DFT results

Task: estimate the PBEsol result for the B step (close-packed, with a triangular microfacet) on the (111) surface of NiSi2 (fluorite structure, unreconstructed, terrace ending in a whole Si-Ni-Si layer, one layer high, from the vicinal (221) surface with terraces 11.0 Å wide, third lowest-energy edge termination in PBEsol at midway chemical potentials, whose least coordinated atom is Si with 4 neighbours, with 1 more Si atom per period than the crystal and its terraces would have).
Answer: reduction in step energy per period due to relaxation 310 meV, number of extra broken bonds per step period relative to the terraces (2.80 Å cutoff) 3.33, unit cell length along the step edge 3.81 Å and h_step 3.11 Å

Q: What does RPBE//rev-vdW-DF2 give for the elementary step CH3C(O)2CHC(CH2)O* + O* → CH3C(O)2CC(CH2)O* + OH* on Rh(211) (remark: not checked against measurements)?
A: The ΔE_rxn (species adsorbed separately) is -0.13 eV.

Task: estimate the rev-vdW-DF2 result for BiI3(cr) (layer structure, SG R-3, 2 f.u./primitive cell) (remark: this method missed its lab check on differences between like compounds; melting and decomposition are ignored; this functional's sublimation energies depend on the pseudopotentials).
Answer: log10 vapour pressure (Pa) at 25 °C -11.5, log10 vapour pressure (Pa) at 300 °C 1.0, log10 vapour pressure (Pa) at 350 °C 2.1, log10 vapour pressure (Pa) at 400 °C 3.0 and T_subl at p_sat = 1 Torr 624 K

Task: estimate the harmonic transition-state theory on optB88-vdW//rev-vdW-DF2 result for MoOBr2* dissociation to MoBr2* and O* on the Mo/N termination of β-Mo2N(001) (remark: the same calculation in rev-vdW-DF2 missed its lab check on barriers).
Answer: log10(kf/s⁻¹) at 200 °C 5.0, log10(kf/s⁻¹) at 300 °C 6.4, log10(kf/s⁻¹) at 400 °C 7.3 and log10 of the reverse reaction rate per site in s⁻¹ at unit coverages and 300 °C 7.6

Task: estimate the HSE06 ΔSCF on r2SCAN+rVV10 geometries result for a Zr atom (bonded to 4 N, and to O of the surface) of intact adsorbed Zr(NEtMe)4 on bare MgO(100) (coverage 0.71 per nm²) (remark: not checked against measurements; less sure for a transition metal in a compound).
Answer: core-level Zr 3d5/2 binding-energy shift (relative to Zr bonded to 4 N in gaseous Zr(NEtMe)4) 0.02 eV

Task: estimate the LAK on r2SCAN geometries result for an O atom (neighbours Ga at 2.00 Å (which has 4 O), Ga at 2.01 Å (5 O), In at 2.18 Å (4 O), In at 2.24 Å (4 O); 3.16 Å from the defect) at an O vacancy (charge +1; the missing O was bonded to 2 In and 2 Zn; nearest metals In at 2.2 Å, Zn at 2.4 Å, In at 2.5 Å, Zn at 2.6 Å and Ga at 3.7 Å) in reduced-density amorphous InGaZnO4 (ρ = 5.24 g cm⁻³) (remark: a learned potential made the glass; this form is never the stable one in HSE06).
Answer: s-orbital spin population in the atom's PAW sphere 0.015 electrons and on-site p spin magnetisation within the PAW radius 0.112 electrons

Q: What does rev-vdW-DF2//r2SCAN+rVV10 give for hydroxylated monoclinic ZrO2(-111) (4.5 bridging OH per nm²) with adsorbed CF4 (intact molecule, surface coverage 0.75 nm^-2) (remark: not checked against measurements)?
A: The E_slab+ads − E_slab − E_ads,free is -0.24 eV.

Task: estimate the LDA result for TiO2 (rutile) ((100) film strained 25% of the way to the lattice of IrO2, space group P42/mnm, the ideal rutile cell's axes) (remark: the same calculation in r2SCAN+rVV10 missed its lab check; functionals disagree on whether it's polar; r2SCAN+rVV10 missed a lab check of how strain shifts anatase's soft mode; undoped rutile TiO2 comes out much too soft).
Answer: soft TO mode frequency for E ∥ a 110 cm-1, soft TO mode frequency for E ∥ b 109 cm-1, soft phonon frequency for polarization along c 59 cm-1, proportion of the ionic dielectric response along a arising from the soft phonon 0.98, soft-mode fraction of the ionic dielectric constant along b 0.98 and soft-mode fraction of the ionic dielectric tensor component ε_ion,cc 1

Q: What does optB88-vdW//rev-vdW-DF2 give for the bond-breaking step that turns adsorbed Ti(NH2)I4 into adsorbed Ti(NH2)I3 plus iodine adatom on N/Ti-terminated TiN(100) (remark: the same calculation in rev-vdW-DF2 missed its lab check)?
A: The Ea from the adsorbed reactant is 0.26 eV.

Q: What does PBE0-D3(BJ)//ωB97X-D3(BJ) give for the gas-phase EI fragmentation GeH2I2 + e⁻ → [GeHI2]⁺ + H + 2e⁻ (remark: not checked against measurements)?
A: The Eth (thermochemical, 0 K) is 10.69 eV.

Q: What does RPBE//rev-vdW-DF2 give for CH3NHCH2CH2(ads) → CH3NHCH2CH(ads) + H(ads) on the Ni(111) surface (remark: not checked against measurements)?
A: The ΔE_rxn (species adsorbed separately) is 0.02 eV.

Q: What does r2SCAN+rVV10 give for the reaction NH2* → NH* + H* (decomposition of an adsorbed fragment; the group's H moves to a surface N atom that is three or more bonds from its site, and its N atom bonds to a surface Ga atom that is two bonds from its site) at two bonded surface atoms (Ga-NH2 and N-H) on otherwise clean GaN(11-20) surface (1.14 nm² supercell)?
A: The length of the newly formed H-N bond in the product is 1.04 Å and the length of the newly formed N-Ga bond in the product is 2.07 Å.

Q: What does r2SCAN give for an In atom (neighbours O at 2.04, 2.16, 2.24, 2.28 and 2.39 Å; nearest metal Zn at 3.24 Å; 3.01 Å from the defect) at interstitial H (charge +1; as a hydroxyl; nearest metals Ga at 2.6 Å, In at 2.6 Å, Ga at 2.7 Å, In at 2.8 Å and In at 3.0 Å) in In-Ga-Zn oxide (amorphous, 2:3:1 metal atomic ratio) (remark: not checked against measurements; a learned potential made the glass; without the cell's charged background, about 0.2 eV higher per unit of positive charge; with the core hole its sign may differ)?
A: The initial-state In 1s core-level shift (CLS) from the mean In binding energy in the defect-free film is 0.76 eV and the defect-induced initial-state shift in the In 1s binding energy of the same atom is 0.35 eV.

Task: estimate the HSE06 result for amorphous indium zinc oxide (In:Zn = 2:1 in atomic ratio) with interstitial fluorine (site occupied as fluoride at defect charge -1, F shared by two In cations 2.08 and 2.10 Å away, electron chemical potential at the CBM, ½F2 reference state) (remark: a learned potential made the glass; not checked against measurements; one site in one model).
Answer: E^f (q = -1) -2.55 eV

Task: estimate the rev-vdW-DF2 result for CH3CH(CH3)CH(CH3)CH3 adsorbed on the Ru(10-11) surface (remark: this method missed its lab check).
Answer: chemisorption or physisorption energy (negative if bound) -0.77 eV and formation energy referenced to gas-phase CH4 and H2 2.40 eV

Q: What does HSE06 on r2SCAN geometries give for an O atom (bonded to 2 In and 1 Ga; 3.78 Å from the defect) at interstitial H (charge -1; as a hydroxyl; nearest metals In at 2.6 Å, In at 2.6 Å, In at 2.7 Å, Ga at 2.8 Å and Ga at 2.9 Å) in amorphous In-Ga oxide (In:Ga = 3:1) (remark: such values missed their lab check; a learned potential made the glass; it may ionize in a larger cell; metals trap two of the electrons, and in HSE06 such forms are almost never as stable as charge +1)?
A: The ¹⁷O C_Q is 5.35 MHz.

Q: What does unimolecular rate theory on r2SCAN-D4//PBE0-D3(BJ) give for gaseous SiI3N(C(CH3)(NCH3))(CH3) (partial pressure 10 Pa in 100 Pa of N2) (remark: the same calculation in ωB97M-V missed its lab check on main-group rates; faster routes may be missing)?
A: The decadic logarithm of the maximum total rate coefficient for single-step unimolecular decomposition in s⁻¹ at 100 °C is -17.4, the decadic logarithm of the maximum total rate coefficient for single-step unimolecular decomposition in s⁻¹ at 200 °C is -10.0, the decadic logarithm of the maximum total rate coefficient for single-step unimolecular decomposition in s⁻¹ at 300 °C is -5.2, the decadic logarithm of the maximum total rate coefficient for single-step unimolecular decomposition in s⁻¹ at 400 °C is -1.8 and the lower bound on decomposition temperature T_dec, defined by a total one-step unimolecular rate of 0.01 s⁻¹ is 395 °C.

Q: What does harmonic transition-state theory on rev-vdW-DF2 give for SiHF3(ads) → SiHF2(ads) + F(ads) on the Mo(111) surface (remark: this method missed its lab check on barriers; it probably has a faster way to split; the saddle is mainly another motion than the bond's breaking)?
A: The log10(kf/s⁻¹) at 200 °C is 10.7, the log10(kf/s⁻¹) at 300 °C is 11.0, the log10(kf/s⁻¹) at 400 °C is 11.2, the log10 of the reverse reaction rate per site in s⁻¹ at unit coverages and 300 °C is -4.0 and the reactive sticking coefficient at 300 °C (log10) is -1.8.

Q: What does HSE06 give for a carbon–fluorine defect pair (C_O–F_O) in monoclinic HfO2 (charge 0, spin 1/2, on the O site with 4 Hf at a mean 2.20 Å and the O site with 3 Hf at a mean 2.08 Å, about C1 symmetry, nucleus: Hf with 5 O at 2.02 to 2.27 Å, 1 C at 2.19 Å and 1 F at 2.34 Å, 2.19 Å from the atom with the most spin) (remark: this charge is never the stable one; the isotropic part lacks core polarization)?
A: The ¹⁷⁷Hf isotropic hyperfine parameter a_iso is 28.6 MHz and the b(¹⁷⁷Hf) in A∥ = a + 2b is 4.98 MHz.

Q: What does ωB97M-V//ωB97X-D3(BJ) give for the gas-phase reaction CuCl(C2H4)⁻ → CuCl⁻ + C2H4 (remark: not checked against measurements)?
A: The energy of dissociation at 0 K is 0.78 eV.

Q: What does rev-vdW-DF2 give for MoCp adsorbed on Si-terminated hexagonal MoSi2(10-11)?
A: The Bader charge on the adsorbate (net) is 0.30 e, the work function shift on adsorption at 1 adsorbate per 1.07 nm² is -0.73 eV and the highest harmonic vibrational frequency of the adsorbate is 3157 cm-1.

Q: What does PBEsol on r2SCAN+rVV10 geometries give for anatase TiO2 with 4 Sc for Ti and 4 Ta for Ti in 8 formula units (lowest arrangement found, stress-free, space group P2/c, the ideal anatase cell's axes a ≤ b) (remark: not checked against measurements)?
A: The mean Born effective charge Z*aa of Sc is 4.51 e, the site-averaged b-axis Born effective charge of scandium is 4.51 e, the average dynamical effective charge of scandium in the c direction is 4.00 e, the mean Born effective charge Z*aa of Ta is 6.12 e, the site-averaged b-axis Born effective charge of tantalum is 6.12 e and the average dynamical effective charge of tantalum in the c direction is 5.96 e.

Task: estimate the r2SCAN+rVV10 result for orthorhombic Pca2₁ HfO2 with Zr on 25% of cation sites, the dopants ordered in consecutive neighbouring cation planes perpendicular to the polar phase's a axis (mechanically free Hf24Zr8O64 cell, single-domain switching by way of Pbcm, oxygen traversing the cation layers).
Answer: transition-state volume per cation 32.45 Å3 and calculated band gap (at the transition state) 4.74 eV

Q: What does LAK on r2SCAN geometries give for an O vacancy (charge +1; the missing O was bonded to 3 Ga; nearest metals Ga at 1.7 Å, Ga at 2.0 Å, Ga at 2.3 Å, Ga at 3.1 Å and Ga at 3.2 Å) in amorphous Ga2O3 (remark: not checked against measurements; a learned potential made the glass; this form is never the stable one in HSE06)?
A: The standard deviation of the full EPR spectrum due to In, Ga and H hyperfine splittings is 130.4 mT, the residual In, Ga and H hyperfine-induced ESR width without the dominant nucleus (SD of the full spectrum about its centre) is 4.5 mT and the spin participation ratio (as a fraction of a cell of about 180 atoms) is 0.025.